With HSE06, we obtain for the F–H complex (F_O–Hᵢ) in cubic scandium oxide (most stable configuration of each charge state) (remark: the pair may not be bound; not checked against measurements) a (+2/0) charge transition level above the VBM at -1.5% hydrostatic volume change of 3.494 eV, a (+2/0) charge transition level above the VBM at +1.5% hydrostatic volume change of 3.498 eV, a charge transition level ε(+2/0) relative to the VBM at -2% biaxial strain in the (001) plane, most favorable defect orientation of 3.460 eV, a charge transition level ε(+2/0) relative to the VBM at +2% biaxial strain in the (001) plane, most favorable defect orientation of 3.427 eV, a (+2/0) charge transition level above the VBM at -1% strain under uniaxial stress along [110], most favorable defect orientation of 3.482 eV and a (+2/0) charge transition level above the VBM at +1% strain under uniaxial stress along [110], most favorable defect orientation of 3.482 eV.

Calculations on an O atom (bonded to 1 In and 2 Ga at 1.89 to 2.15 Å) in low-density non-crystalline InGaZnO₄ (mass density 4.75 g/cm³) (melt-quench model no. 2, without defects) with r²SCAN with semicore states (remark: such values missed their lab check; a learned potential made the glass) yield a ¹⁷O C_Q of 4.03 MHz.

Calculations on Fe substituting for Hf in ordered Hf₀.₅Zr₀.₅O₂ in No. 7 (polar orthorhombic phase, Hf and Zr in alternate (001) planes, charge 0, spin 3, about C1 symmetry, nucleus: O with 1 Fe at 2.09 Å, 1 Hf at 2.31 Å and 1 Zr at 2.32 Å, 2.09 Å from the atom with the most spin) with DD-PBE0 on HSE06 geometries (remark: a lower, rearranged state exists) yield a ¹⁷O isotropic hyperfine coupling constant of -14.7 MHz, an anisotropic ¹⁷O hyperfine coupling constant b (A∥ = a + 2b) of -18.9 MHz, an electric quadrupole interaction constant eQV_zz/h of O-17 of -12.9 MHz and a Voronoi spin population of the atom of 0.879 electrons.

Calculations on a Ga atom (bonded to 5 O; 3.12 Å from the defect) at interstitial H (charge -1; as a hydroxyl; nearest metals Ga at 2.5 Å, Ga at 2.5 Å, Ga at 2.5 Å, In at 2.5 Å and Ga at 3.1 Å) in amorphous In-Ga-O with In:Ga = 1:1 with LAK on r²SCAN geometries (remark: such values missed their lab check; a learned potential made the glass; metals trap two of the electrons, and in HSE06 such forms are almost never as stable as charge +1; includes a lasting rearrangement of the glass) yield a ⁷¹Ga NMR quadrupolar coupling parameter C_Q of -13.6 MHz.

Calculations on the aqueous cleavage of the Si-O bond of SiH-O at a corner of the cage Si4O6, whose other corners bear H (a cluster model of hydrogen silsesquioxane) by HF2⁻ (explicit solvation by 3 further H2O, 1 mol dm⁻³ etchant, by an associative mechanism) with PBE0-D3(BJ)/SMD//B3LYP-D4 (remark: this method missed its lab check; rough, as its top isn't a saddle) yield a Gibbs energy of activation at 25 °C taken as the largest increase from the reactants or any preceding minimum of 33.0 kJ/mol and a common logarithm of the transition-state theory (TST) rate per bond per second in 1 molar etchant at 25 °C of 7.0.

Calculations on a Ru interstitial defect in monoclinic hafnium oxide in No. 14 (charge -1, spin 1/2, about C1 symmetry, nucleus: O with 3 Hf at 2.03 to 2.12 Å, 2.85 Å from the atom with the most spin) with PBEsol on HSE06 geometries (remark: this charge is never the stable one) yield a ¹⁷O isotropic hyperfine coupling constant of -15.8 MHz, an anisotropic ¹⁷O hyperfine coupling constant b (A∥ = a + 2b) of -6.85 MHz, an electric quadrupole interaction constant eQV_zz/h of O-17 of -0.48 MHz and a Voronoi spin population of the atom of 0.055 electrons.

Calculations on the (1 1 1̄)-oriented surface of molybdenum disilicide (C11b structure, unreconstructed, vicinal to (110), lowest-energy edge termination in PBEsol at midway chemical potentials, whose least coordinated atom is Si with 5 neighbours, with 1 more Si atom per period than the crystal and its terraces would have) with RPBE on rescaled PBEsol geometries (remark: not checked against measurements) yield an electron work function of 4.24 eV.

With DD-r²SCAN, we obtain for a substitutional Be dopant in cubic diamond (carbon) (most stable configuration of each charge state) (remark: the spin is unsure) a minimum principal component of the elastic dipole tensor for q = 0 (positive = expansive) of 9.6 eV, a second-largest principal component of the elastic dipole tensor for charge state 0 (positive if the defect expands the lattice) of 9.6 eV and a largest eigenvalue of the defect force-dipole tensor at charge 0 (positive when the defect expands the lattice) of 18.9 eV.

With TASK, we obtain for a Si vacancy near the interface of SiO2 on the polar faces of 4H-SiC (1.3 Å into the 4H-SiC from interface 2, the C face, (000-1), of 4H-SiC against SiO2, at a site bonded to 4 C) (remark: one site in one model; a metastable level in HSE06; the defect moves or rebonds away from this site; the same calculation in HSE06 missed its lab check) a thermodynamic charge-state transition energy (+1/0) measured from the valence band top of 4H-SiC of 2.38 eV and a thermodynamic charge-state transition energy (0/-1) measured from the valence band top of 4H-SiC of 2.26 eV.

With r²SCAN on r²SCAN+rVV10 geometries, we obtain for an O atom (bonded to C, and to 2 Mo of the surface) of intact adsorbed MeCHO on pristine molybdenum (110) substrate (adsorbate coverage of 0.89 per nm²) a net Bader charge of the oxygen atom in the ground state of -1.12 e, a q_Bader(O) with the core hole (hole charge included) of -0.74 e and an extra electrons in the adsorbate's Bader volumes with the core hole relative to the ground state (overestimate of charge transfer) of 0.63.

Calculations on an F atom (bonded to Ir of the surface; one of 3 alike) of reacted ClF3 (split into Cl (on Ir) and 3 × F (on Ir)) on bare Ir(111) (coverage 0.98 per nm²) with RPBE ΔSCF on r²SCAN+rVV10 geometries (remark: its lab check passed, but had no case like this; other products may be lower) yield a F 1s binding energy (referenced to the Fermi level, calibrated to one measured line) of 681.91 eV.

With HISS, we obtain for the S–vacancy complex (S_O–V_O) in quartz (silica) in No. 154 (total magnetic moment 1 μB for q = +1 and 0 μB for q = 0, metastable configuration at q = 0) (remark: one charge is never the lowest (negative U); such values missed their lab check) a vertical optical emission energy, conduction band to defect, charge +1 before capture of 1.72 eV, a vertical electron photoionization energy of the defect in charge state 0 of 4.77 eV, an Eem for hole capture at q = 0 (vertical, if radiative) of 4.21 eV and a vertical photoionization energy for hole emission from charge state +1 of 7.25 eV.

With transition-state theory on rev-vdW-DF2//r²SCAN+rVV10 (no better than guessing on published processes), we obtain for the initial uptake of bis(ethylcyclopentadienyl)ruthenium after the inhibitor 3-hexyne (100 Pa; a full layer wherever it stays) on bare Ru(0001) vs. a-HfO₂ (6.7 OH/nm²) (partial pressure of the precursor: 10 Pa) (remark: this method missed its lab check on sticking probabilities; first steps on ideal surfaces, not a film's selectivity; one patch of a glass that a learned potential made; this approach missed its lab check on selectivity; uptake on Ru(0001) is rough) a log10 of the uptake rate ratio of Ru(0001) to HfO₂ at 150 °C of -3.0, a log10 of the uptake rate ratio of Ru(0001) to HfO₂ at 250 °C of -2.8 and a log10 of the uptake rate ratio of Ru(0001) to HfO₂ at 350 °C of -2.3.

With HSE06, we obtain for H_i near the interfaces of HfO₂ with a SiO₂ interlayer on Si(110) (2.7 Å into the amorphous SiO2 from interface 3, the second interface of SiO2 with HfO2, bonded to 1 O at charge +1, bonded to 2 Hf at charge -1) (remark: one site in one model; its depth differs with its charge) an integrated spin density in charge state +1 of 0.00 Bohr magnetons, a nearest-neighbor distance of the H atom, to O, charge state +1 of 0.961 Å and an IAO atomic charge of H for the defect in charge state +1 of 0.40 e.

Calculations on an ordered monolayer of the carboxylic acid C7HF5O2 (R-COOH → RCOO* + ½ H2, R = pentafluorophenyl) on pristine (111) facet of Cu (packing density 3.04 molecules/nm², 1 per supercell) with optB88-vdW on rev-vdW-DF2 geometries (remark: not checked against measurements) yield a per-molecule reaction energy ΔEr (from the uncoated surface and gaseous reactant, ΔEr < 0 favorable) of -1.23 eV.

With ωB97M(2)//PBE0-D3(BJ), we obtain for the gas-phase reaction Ge(OMe)4 + NH3 → Ge(NH2)(OMe)3 + MeOH (remark: not checked against measurements) a ΔrH(298 K) of 23.3 kJ/mol.

With rev-vdW-DF2, we obtain for the reaction (Cp)* → cyclo[CCHCHCHCH]* + H* on Ru(0001) (remark: this method missed its lab check) an ETS − EIS, with the adsorbed reactant as initial state of 0.89 eV.

With r²SCAN, we obtain for the C–Ge complex (C_O–Ge_Zr) in m-zirconia (charge +2, on the O site with 3 Zr at 2.05 to 2.16 Å, atom: O with 1 C at 1.28 Å and 2 Zr at 2.21 to 2.46 Å, 1.3 Å from the defect) a net Bader charge on O in the ground state of -1.29 e and a change in O Bader charge relative to the perfect crystal of 0.01 e.

Calculations on the reaction Ge-H* + Ge2H6 → Ge-GeH3* + GeH4 on Si₀.₅Ge₀.₅(100)(2×1) at 1 ML H coverage (one H on each dimer atom) (surface cell area 1.22 nm², p = 10 Pa) with transition-state theory on optB88-vdW//r²SCAN+rVV10 (remark: r2SCAN+rVV10 missed its lab check on sticking probabilities; one random arrangement of the alloy; with estimated vibrations) yield a decadic logarithm of the rate coefficient in s⁻¹ for reaction out of the adsorbed state at 250 °C of -6.4.

Calculations on SiCl₃CH₂CHCH₂(ads) → SiCl₂CH₂CHCH₂(ads) + Cl(ads) on Si-terminated CoSi₂(111) with optB88-vdW//rev-vdW-DF2 (remark: the same calculation in rev-vdW-DF2 missed its lab check) yield an ETS − EIS, with the adsorbed reactant as initial state of 1.01 eV and an Ea,app (from the gas-phase reactant) of 0.30 eV.

With r²SCAN, we obtain for Cu at the coincidence interface of Al(111) with Ti-terminated TiN(111) (one solute atom per 0.90 nm², matched at 13:12 surface cells, rotated by 16.1°, TiN strained by -1.7% and -1.7%) (remark: not checked against measurements; an idealized interface, with no sites tried inside the TiN; the fracture surfaces are metastable; a lower, rearranged form isn't counted; the conductor would break within itself first) a surface segregation energy, substitutional solute in bulk Al to the TiN fracture surface, negative if bound of 0.38 eV.

With scalar-relativistic ωB97M-V, we obtain for a pair of neutral K and Tc atoms in vacuum (lowest potential curve found, separated-atom asymptote set to zero) (remark: not checked against measurements) an E_int at R = 0.25 Å of 8686.2 eV, an E_int at R = 0.3 Å of 5761.0 eV, an E_int at R = 0.35 Å of 3985.0 eV, an E_int at R = 0.4 Å of 2759.9 eV, an E_int at R = 0.45 Å of 1977.0 eV and an E_int at R = 0.5 Å of 1458.3 eV.

With r²SCAN-D4//ωB97X-D3(BJ), we obtain for the gas-phase dissociative electron attachment e⁻ + Sn(O)Me2 → Sn(O)Me⁻ + CH3 (remark: not checked against measurements) a 0 K thermochemical threshold energy of -0.09 eV.

With a collision-limit estimate on PBE0-D3(BJ), we obtain for the gas-phase reaction Sr(iPr-amd)2 → Sr(iPr-amd) + iPr-amd (iPr-amd: N,N'-diisopropylacetamidinato) (remark: not checked against measurements) a log10 k∞ (s⁻¹), upper bound, 200 °C of -21.9, a log10 k∞ (s⁻¹), upper bound, 300 °C of -14.4 and a log10 k∞ (s⁻¹), upper bound, 400 °C of -9.2.